When perovskite-phase SrTiO3 with La occupying 1 of the Sr sites and Al occupying 1 of the Ti sites in 4 formula units (lowest arrangement found, (111) film at 0% biaxial strain, space group P1, pseudocubic axes a ≤ b ≤ c, single domain at 0 K and fixed strain) is calculated with r²SCAN+rVV10 with PBEsol's Born charges and ε∞ (remark: this method missed its lab check; a very soft mode makes the permittivity uncertain normal to the film; functionals disagree on how polar it is; for one orientation of the dopants; omits the quantum motion that keeps real SrTiO3 non-polar), the lowest principal static k-value is 59.5, the intermediate principal static relative permittivity is 94.7 and the largest eigenvalue of the static dielectric tensor is 239.
When an O atom (bonded to 4 In; 2.66 Å from the defect) at interstitial H (charge -1; as H on metal; nearest metals In at 1.8 Å, In at 2.2 Å, Ga at 2.6 Å, In at 2.8 Å and In at 3.4 Å) in amorphous phase of In-Ga-Zn-O with 3:1:1 cation stoichiometry is calculated with r2SCAN (remark: not checked against measurements; a learned potential made the glass; usually not the lowest form at this charge; includes a lasting rearrangement of the glass; without the cell's charged background, about 0.2 eV higher per unit of positive charge; with the core hole its sign may differ), the initial-state oxygen 1s core-electron binding energy minus its mean value in the film without defects is 0.20 eV and the defect-induced initial-state shift in the O 1s binding energy of the same atom is 0.01 eV.
We ran TASK on r²SCAN+rVV10 geometries on 2H-MoSe2 (space group P63/mmc) with Nb replacing 3.12% of the Mo atoms (5.0×10²⁰ cm⁻³) (layered bulk crystal, periodic neutral dopants, pristine r2SCAN+rVV10 cell, no SOC) (remark: not checked against measurements) and found that its energy of the VBM above the Fermi level for the undoped host at the same hole concentration, assuming rigid bands is 0.254 eV and its rigid-band DOS at EF of the host at the same p-type carrier concentration is 3.1e+21 per eV per cm³.
We ran HSE06 at r²SCAN's lattice on an interstitial H atom (H_i) in GaN (charge -1, C3v symmetry, local vibrational mode: the 2nd highest of 2) and found that its wave number within the harmonic approximation is 1250 cm-1.
When an In atom (bonded to 6 O; 2.79 Å from the defect) at interstitial H (charge -1; as a hydroxyl; nearest metals In at 2.6 Å, In at 2.7 Å, In at 2.8 Å, In at 2.9 Å and In at 2.9 Å) in non-crystalline In2O3 is calculated with r2SCAN (remark: not checked against measurements; a learned potential made the glass; it may ionize in a larger cell; metals trap two of the electrons, and in HSE06 such forms are almost never as stable as charge +1; includes a lasting rearrangement of the glass; without the cell's charged background, about 0.2 eV higher per unit of positive charge; with the core hole its sign may differ), the initial-state indium 1s core-electron binding energy minus its mean value in the film without defects is 0.16 eV and the defect-induced initial-state shift in the In 1s binding energy of the same atom is 0.14 eV.
When a vacancy of O at the 180° domain wall on (10-10) in wurtzite ZnO (the zigzag inversion boundary IDB*, charge +2, one defect per 101 Å² of wall, wall moving held flat) is calculated with r²SCAN on r²SCAN+rVV10 geometries (remark: not checked against measurements; uncorrected for its images' field, which can attract the wall), the ΔE‡ of the domain-wall step through the defect, easier direction is 0.861 eV, the Ea for the wall step through the defect, harder direction is 1.348 eV, the overall energy barrier for the domain wall to pass the defect, easier direction is 1.750 eV and the ΔE_barrier for the DW to pass the defect, overall, harder direction is 1.850 eV.
We ran PBE0-D3(BJ)//ωB97X-D3(BJ) on the F⁻ + Ge(NH2)⁺ ion-pair channel of gas-phase GeF(NH2) under electron impact (remark: not checked against measurements) and found that its thermochemical threshold at 0 K is 9.04 eV.
We ran PBEsol (partly with r²SCAN force constants) + T-matrix and Boltzmann transport on an interstitial H atom (H_i) in 4H-SiC (P63mc) (4H host, orientation-averaged, defect in the -1 charge state, scattering by free electrons and holes omitted) (remark: the same calculation in r2SCAN missed its lab check on dopants that give free carriers; the defect's scattering is probably a little low) and found that its threshold defect concentration (10% decrease in lattice thermal conductivity κ_lat, 300 K) is 1.3e+19 cm⁻³ and its threshold defect concentration (50% decrease in lattice thermal conductivity κ_lat, 300 K) is 2.5e+20 cm⁻³.
We ran transition-state theory on r²SCAN+rVV10 (no better than guessing on published processes) on the initial uptake of MoCl5 after the inhibitor aniline (100 Pa; a layer with a one-molecule gap in each cell wherever it stays) on bare Co(0001) versus amorphous SiO2 with 4.1 OH per nm² (precursor at 10 Pa) (remark: this method missed its lab check on sticking probabilities; first steps on ideal surfaces, not a film's selectivity; one patch of a glass that a learned potential made; the slab has a lower form; this approach missed its lab check on selectivity; uptake on Co(0001) may be too high; uptake on SiO2 may be too low) and found that its log10 of the uptake rate ratio of Co(0001) to SiO2 at 250 °C is 1.0, its log10 of the uptake rate ratio of Co(0001) to SiO2 at 400 °C is 1.8 and its log10 of the uptake rate ratio of Co(0001) to SiO2 at 550 °C is 2.2.
When SiMe2Cl2 adsorbed on TiN(111), with a full layer of NH in the places of the next N (adsorbed without dissociation, 1.08/nm²) is calculated with r²SCAN+rVV10 (remark: not checked against measurements; an idealized termination), the electronic adsorption energy ΔE_ads, exothermic negative is -0.48 eV.
We ran PW6B95-D3(BJ)//ωB97X-D3(BJ) on gaseous CoH(NH2)(CO)2(NO) (remark: spin-contaminated; a species has a lower, rearranged form) and found that its spin-state energy of the triplet with respect to the singlet is 32.3 kJ mol⁻¹.
We ran rev-vdW-DF2 on In adatom on a free-standing 1H-TaS2 monolayer containing a single top-layer S vacancy (adatom arriving from the upper side, at its relaxed position) (remark: the same calculation in r2SCAN+rVV10 missed its lab check) and found that its h above the central plane of the sheet is 3.03 angstrom.
When one triplet O2 molecule in amorphous HfSiO4 is calculated with r²SCAN on r²SCAN+rVV10 geometries (remark: not checked against measurements; a learned potential made the glass; the search can miss sites where the gas takes an electron or reacts), the insertion energy at the most favorable site (from the gas phase, negative when bound, median across 5 cells) is -0.09 eV.
When Pb on Hf's site in monoclinic HfO2 (P21/c) (net spin 1 μB at charge -1 and 0 μB at charge -2) is calculated with HISS + one-dimensional multiphonon theory with HSE06 coupling (remark: one charge is never the lowest (negative U); such values missed their lab check badly, and real capture can be far faster), the σn(T = 300 K) for direct multiphonon capture of an electron at a defect of charge -1 is 1.7e-22 cm².
When an isolated system of one neutral beryllium atom and one neutral nitrogen atom (energies in the center-of-mass system, classical scattering by the repulsive branch of the lowest state identified) is calculated with scalar-relativistic LDA (remark: not checked against measurements), the momentum-transport cross section for collisions at 100 eV is 0.966 Å², the momentum-transport cross section for collisions at 300 eV is 0.413 Å², the momentum-transport cross section for collisions at 1000 eV is 0.144 Å² and the momentum-transport cross section for collisions at 3000 eV is 0.0429 Å².
When Si incorporated on the Pb sublattice (SiPb) in Pb2ZrTiO6 (R3m) (substitutional 3a site bonded to 9 O, mean bond length at the site 2.77 Å, atoms exchanged with the pure elemental phases) is calculated with rev-vdW-DF2 with HSE06 band edges (remark: not checked against measurements), the defect formation energy with EF halfway between the VBM and CBM is -1.56 eV and the ground-state defect charge for EF − EV = Eg/2 is 2 e.
When Al vacancy in Al3Ta (I4/mmm) (D022 structure) is calculated with RPBE (remark: the same calculation in r2SCAN missed its lab check on diffusion in compounds), the migration barrier in the basal plane is 1.03 eV, the sum of defect formation energy and basal-plane migration barrier, stoichiometric crystal at 300 °C is 2.37 eV, the Em (⊥ c) from the lowest metastable minimum on the path is 0.56 eV, the c-axis migration barrier is 1.21 eV and the activation energy for diffusion along c (formation + migration), stoichiometric crystal at 300 °C is 2.56 eV.
When a random O atom in amorphous phase of In-Ga-Zn-O with 10:1:1 cation stoichiometry (non-defective) is calculated with LAK with a full core hole on r²SCAN geometries (remark: such values missed their lab check; a learned potential made the glass), the O K-edge XAS leading-edge position at a cross section of 0.25 Mb, averaged across 32 absorbing sites, with 1 eV broadening and energies calibrated to the measured ZnO peak is 531.43 eV, the 32-site minimum of the O K-shell photoabsorption threshold Eth (0.25 Mb crossing, 1 eV smearing, calibrated to the experimental ZnO peak position) is 530.81 eV, the O K-edge onset (σ = 0.25 Mb, 1 eV broadening, calibrated to expt. ZnO peak, max. of 32 sites) is 532.26 eV, the 1σ scatter of the O K-edge XAS onset over 32 sites is 0.41 eV, the O K-edge XANES onset at 0.25 Mb (mean of the 3 sites with 2 In and 1 Ga nearest neighbours, broadened by 1 eV, energy scale aligned to the measured ZnO peak) is 531.53 eV and the site-averaged O K-edge XANES onset energy (9 sites with 3 In nearest neighbors, 0.25 Mb cross-section criterion, 1 eV broadening, energy scale aligned with the measured ZnO peak) is 531.10 eV.
When a pair made of a Si-on-N antisite defect and Hf incorporated on the Si sublattice (SiN–HfSi) in β-Si3N4 (P63/m) (charge +4, Cs symmetry, local vibrational mode: the 3rd highest of 4 found about its light atoms, mostly of atoms other than the defect's Si, in a phonon gap) is calculated with HSE06 at r²SCAN's lattice (remark: its lab check passed, but had no case like this; further local modes may be missing; may lie within the host's longitudinal optical band), the wave number within the harmonic approximation is 773 cm-1.
When one adsorbed Ni atom on an Ir(111) substrate is calculated with RPBE (remark: the same calculation in r2SCAN+rVV10 missed its lab check on barriers; functionals disagree on its spin), the hopping diffusion barrier E_hop along the lowest-barrier direction is 0.198 eV.
When rocksalt SnP (Fm-3m) (r²SCAN geometry) is calculated with PBEsol + Boltzmann transport with a constant mean free path (remark: the same calculation in r2SCAN missed its lab check), the nH(295 K) from the magnitude of the mean Hall coefficient is 2.69 ×10²² cm⁻³ and the 295 K Hall mobility per nm of MFP is 2.57 cm²/Vs.
We ran PBE0-D3(BJ) on the gas-phase reaction AlMe2Et → AlHMe2 + C2H4 (remark: not checked against measurements) and found that its reaction enthalpy at 298 K is 134.1 kJ mol⁻¹ and its reaction entropy at 298 K and 1 bar is 130 J/(mol K).
When the H2O + Cl → HCl + OH reaction with all species adsorbed on Al/Ir-terminated IrAl(110) is calculated with harmonic transition-state theory on r²SCAN+rVV10//rev-vdW-DF2 (remark: the same calculation in rev-vdW-DF2 missed its lab check on barriers; no saddle, and the path may rise further), the log10 of the forward rate constant in site⁻¹ s⁻¹ at 200 °C and unit coverages is 3.1, the log10 of the forward rate constant in site⁻¹ s⁻¹ at 300 °C and unit coverages is 4.6, the log10 of the forward rate constant in site⁻¹ s⁻¹ at 400 °C and unit coverages is 5.6 and the log10 of the reverse rate coefficient in s⁻¹ per surface site at 300 °C, for unit coverages of the reacting species is 10.7.
We ran harmonic transition-state theory on optB88-vdW//rev-vdW-DF2 on *CH3CCH → *CH3CC + *H over Ru(0001) (remark: the same calculation in rev-vdW-DF2 missed its lab check on barriers) and found that its log10 kf(200 °C) in s⁻¹ is 7.2, its log10 kf(300 °C) in s⁻¹ is 8.3, its log10 kf(400 °C) in s⁻¹ is 9.1, its log10 of the reverse rate coefficient in s⁻¹ per surface site at 300 °C, for unit coverages of the reacting species is 6.8 and its log10 of the probability of reaction per surface impingement from the gas at 300 °C is 0.0.
We ran r²SCAN+rVV10 on one N2 molecule in glassy Al2SiO5 (lowest-energy site in one cell, centered 2.71 Å from the nearest atom of the pristine glass, shortest contact N–Al 2.34 Å) (remark: not checked against measurements; a learned potential made the glass) and found that its solution energy (relative to the free gas, negative if bound) is -0.38 eV and its vibrational zero-point contribution to the solution energy E_sol is 0.05 eV.
We ran transition-state theory on optB88-vdW//r²SCAN+rVV10 on the reaction HfCp(NMe2)3 → C11H22HfN3* + H* (by C-H scission; HfCp(NMe2)3 = (cyclopentadienyl)tris(dimethylamido)hafnium) at a full inhibitor layer of butylamine (bound by BuNH2 → C4H10N* + ½ H2; 6.1 per nm²), less one molecule per cell, on bare (111) face of copper (10 Pa gas pressure, 1.48 nm² cell) (remark: not checked against measurements; a higher saddle may lie on the way; a surface atom is drawn up, over an unknown barrier; an unconfirmed saddle; with estimated vibrations) and found that its Arrhenius activation energy for reaction from the adsorbed state (250 °C) is 2.04 eV, its log10[k(250 °C)/s⁻¹] for the adsorbed precursor state reacting is -6.9 and its base-10 logarithm of the reactive sticking coefficient, 250 °C is -19.7.
When a loss peak (mostly the bend of OH bonded to Mo and Si) in the infrared difference spectrum (after less before, reacting groups only, field normal to the surface, 20 cm-1 line width) of the step O-H* + O-MoCl4* → (O)2MoCl3* + HCl (earlier: MoCl5 binds at O-H and loses Cl as HCl) on amorphous SiO2 with 4.1 OH/nm² (cell area 1.5 nm²) is calculated with r²SCAN+rVV10 (remark: such values missed their lab check in r2SCAN+rVV10; one small patch, and a learned potential made the glass; the product may have lower forms), the wave number (harmonic) is 1229 cm-1.
When the initial uptake of HfCl4 after the inhibitor acetylacetone (enol) (100 Pa; a layer with a one-molecule gap in each cell wherever it stays) on clean (110) surface of tungsten in comparison with amorphous SiO2 bearing 4.1 OH per square nanometer (precursor pressure at the surface 10 Pa) is calculated with transition-state theory on rev-vdW-DF2//r²SCAN+rVV10 (no better than guessing on published processes) (remark: this method missed its lab check on sticking probabilities; first steps on ideal surfaces, not a film's selectivity; one patch of a glass that a learned potential made; the slab has a lower form; this approach missed its lab check on selectivity; uptake on W(110) may be too high), the log10 of the uptake rate ratio of W(110) to SiO2 at 150 °C is 0.1, the log10 of the uptake rate ratio of W(110) to SiO2 at 250 °C is 0.4 and the log10 of the uptake rate ratio of W(110) to SiO2 at 350 °C is 1.0.
We ran r²SCAN+rVV10 on wurtzite MgO with 1 Be for Mg in 16 formula units (under stress-free conditions) (remark: not checked against measurements; the wurtzite cell's phonons weren't tested) and found that its energy relative to the rock-salt phase is 121.4 meV per formula unit.
We ran r²SCAN+rVV10 with HSE06 band edges on C incorporated on the Mo sublattice (CMo) in 2H-MoSe2 (P63/mmc) (remark: a charge may not be stable) and found that its minimum stable charge state is -2 e.
We ran scalar-relativistic r²SCAN on an isolated system of one neutral lithium atom and one neutral cadmium atom (lowest-energy state found, ratio of the interatomic potential to the unscreened nuclear repulsion) (remark: not checked against measurements) and found that its screening function χ at an internuclear separation of 0.8 Å is 0.0295, its screening function χ at an internuclear separation of 0.9 Å is 0.0213, its screening function χ at an internuclear separation of 1 Å is 0.0154, its screening function χ at an internuclear separation of 1.1 Å is 0.0114, its screening function χ at an internuclear separation of 1.2 Å is 0.00852 and its screening function χ at an internuclear separation of 1.3 Å is 0.00649.
When the aqueous cleavage of the B-N bond of B(OH)2-NHSiH3 (a cluster model of SiBN) by HF2⁻ (3 further explicit waters, etchant at 1 mol/L, associative path) is calculated with ωB97M-V/C-PCM//B3LYP-D4 (remark: this method missed its lab check), the ΔG(separated reactants → product complex) at 25 °C is 11.7 kJ mol⁻¹.